First-principles data

Within AM05, Sb incorporated on the P sublattice (site 2 of 2) in P1 Zr1 (space group R3m, #160) (1 in every 14 substituted) is found to have a density of states within about 0.4 eV of the Fermi level of 0.343 states/eV per atom.
The (110) surface of YbPb (space group P4/mmm) (5.0 Å film) was studied in r²SCAN+SOC (remark: doubtful), where its density of states within about 0.2 eV of the Fermi level equals 3.728 states/eV per atom.
Bi substituting for Si in HfPtSi (space group Pnma) (1 in 8) was studied in hybrid DFT (HSE06) (remark: doubtful: it includes the strain energy of another functional's geometry), where its substitution energy equals 3.24 eV.
The (110) surface of YScRuAg (space group P4mm) (9.3 Å film) was studied in r²SCAN+rVV10, where its work function equals 3.75 eV.